Computed values

triclinic C22H10Cl4N2 (space group #2), external pressure of 6 GPa by GW (G₀W₀@r2SCAN) -> computed minimum direct band gap 2.759 eV
monoclinic C3H9ClGe (space group #11) by DFT (LDA) -> computed minimum direct band gap 5.279 eV
trigonal Cd1 Mg1 Se6 Zn4 (space group #156) by DFT-PBEsol -> computed minimum direct band gap 0.896 eV
orthorhombic Li2 Pd1 S2 (space group #36) by DD-RSH-CAM -> computed minimum direct band gap 2.640 eV
orthorhombic strontium trisulfide (space group #41) by DFT (LDA) -> computed minimum direct band gap 0.941 eV
orthorhombic I4 In3 Rb1 (space group #65) by DFT-r2SCAN -> computed minimum direct band gap 1.856 eV
stibnite antimony trisulfide (space group #62), +1.5% [001]/[010] shear strain by HSE06+D3 -> computed minimum direct band gap 2.003 eV, ΔE vs. the undeformed cell 0.513 meV per atom, shear stress σs 0.456 GPa [expt.: unstrained Sb2S3 (Pnma): smallest direct gap = 1.72 eV (single crystal, optical absorption)]
tetragonal Hg2 P4 Pb1 Si1 (space group #82) by PBE0 -> computed minimum direct band gap 1.146 eV
HfSiC2 (space group R3m), +1.5% uniaxial strain along [0001] by DFT-HSE06 -> computed minimum direct band gap 1.645 eV, median photon energy hν for optical transitions 5.441 eV
trigonal ordered Ga0.75Al0.25Te0.25Se0.75 (space group #156), external pressure of 4 GPa by r2SCANh -> computed minimum direct band gap 1.645 eV
monoclinic Al2 As1 Bi1 H2 Rb2 (space group #6), uniaxial strain ε = -0.8% along [010] by N12-SX -> computed minimum direct band gap 2.022 eV
HgIn2O4 (space group Fd-3m) by DFT-HSE06 -> computed minimum direct band gap 1.731 eV, G_VRH 46.17 GPa, Young's modulus E in the Hill approximation 125.3 GPa, elastic stiffness coefficient c11 185.7 GPa, elastic stiffness coefficient c12 126.1 GPa, elastic stiffness coefficient c44 61.96 GPa
GeSe2 (space group Fdd2), -1.2% biaxial strain in the (100) plane by DFT-PBEsol -> computed minimum direct band gap 1.455 eV [expt.: unstrained GeSe2 (P21/c): band gap = 2.5 eV (crystalline)]
trigonal Ga1 In5 P6 (space group #156) by DFT-r2SCAN -> computed minimum direct band gap 0.834 eV
Ga2Al4P5As (space group Cm), +2% biaxial strain in the (001) plane by DFT (LDA) -> computed minimum direct band gap 1.622 eV
cubic double perovskite strontium aluminum tantalate, uniaxial strain ε = -2% along [110] by TPSS -> computed minimum direct band gap 3.681 eV
BaLa2Nb2O9 (space group I4/mmm) by DFT-HSE06 -> computed minimum direct band gap 3.183 eV
tetragonal Ba2 Cu1 In1 O3 S1 (space group #129), +4.5% [110]/[001] shear strain by SCAN+rVV10 (remark: doubtful: the cells may differ in a second way, such as a distortion that only some of them made, so their differences needn't come from the stated change) -> computed minimum direct band gap 0.922 eV
orthorhombic C12H8O4S4 (space group #20), under biaxial strain of +2.4% in the (001) plane, other dimensions fixed by sX-LDA -> computed minimum direct band gap 2.099 eV
tetragonal As1 Ba2 Cd2 F2 Sb1 (space group #99), constrained to the Ba2Zn2AsSbF2 lattice by optB88-vdW -> computed minimum direct band gap 0.856 eV
trigonal lithium hexafluorostannate (space group #150), +2% (10-10) biaxial strain by RS-DDH -> computed minimum direct band gap 11.10 eV
trigonal Cl6 Li2 Ti1 (space group #162) by DFT (LDA) -> computed minimum direct band gap 2.179 eV
trigonal Cd4 Hg2 S3 Se3 (space group #156) by DFT-r2SCAN -> computed minimum direct band gap 0.413 eV
C4S6 (space group P21/c), at 6 GPa by r2SCAN+D3(BJ) -> computed minimum direct band gap 1.235 eV
triclinic Ag1 Au1 La2 O4 (space group #2), uniaxial strain ε = +2% along [010] by DFT-HSE06 -> computed minimum direct band gap 3.061 eV, ΔE vs. the undeformed cell 1.706 meV per atom, uniaxial normal stress (compression negative) 1.586 GPa
trigonal Br6 Li2 Zr1 (space group #162) by HSE06+D3(BJ) -> computed minimum direct band gap 3.870 eV, hole effective mass (harmonic mean over directions) 0.921 m_0
tetragonal Al1 Se4 Sr1 Tl1 (space group #125) by DFT (LDA) -> computed minimum direct band gap 0.657 eV
rhombohedral Ir1 O6 Sc3 (space group #148) by r2SCAN0 -> computed minimum direct band gap 4.946 eV
orthorhombic Mo2 Re1 Te8 V1 (space group #44), +1% (010) biaxial strain by DFT-HSE06 -> computed minimum direct band gap 1.060 eV
triclinic Bi1 S3 Sc1 (space group #2) by B3PW91 -> computed minimum direct band gap 2.835 eV
orthorhombic tin monoxide (space group #31), +3.6% [001]/[010] shear strain by rev-vdW-DF2 -> computed minimum direct band gap 2.060 eV [expt.: unstrained SnO (P4/nmm): smallest direct gap = 2.27 eV]
Cs4Sn2Cl4IBr3 (space group Amm2) by DD-RSH-CAM -> computed minimum direct band gap 2.814 eV, median photon energy hν for optical transitions 7.913 eV